First-principles data

Crystal, System, Functional, Result
precursor complex in the gas-phase ligand metathesis of IrH(CO)4 with Zn(C2H5)2 giving Ir(C2H5)(CO)4 and ZnH(C2H5), singlet state, ωB97X-D3(BJ), relative entropy at 298 K and 1 bar (vs. separated reactants) -173.4 J/(mol K); q_Hirshfeld (first reactant fragment) 0.14 e
product complex of the vapor-phase ligand redistribution CrO2Cl2 + AlI3 → CrO2ClI + AlClI2, singlet state, ωB97X-D3(BJ), relative entropy at 298 K and 1 bar (vs. separated reactants) -162.9 J/(mol K); O–Al bond length (additional bond between the reactants) 1.91 angstrom; Mayer bond order for the additional inter-reactant O-Al bond 0.54; q_Hirshfeld (first reactant fragment) -0.10 e
intermediate minimum on the potential energy surface for the gas-phase ligand exchange GaF3 + SnCl4 → GaClF2 + SnCl3F, "singlet, with both the reactant and the product bonds", ωB97X-D3(BJ), relative entropy at 298 K and 1 bar (vs. separated reactants) -149.7 J/(mol K); q_Hirshfeld (first reactant fragment) -0.15 e
reactant complex of the gas-phase oxidative addition Ru(tmm)(CO)2 + H2S → RuH(tmm)(SH)(CO)2, singlet; tmm: trimethylenemethane, ωB97X-D3(BJ), relative entropy at 298 K and 1 bar (vs. separated reactants) -150.3 J/(mol K); q_Hirshfeld (first reactant fragment) -0.19 e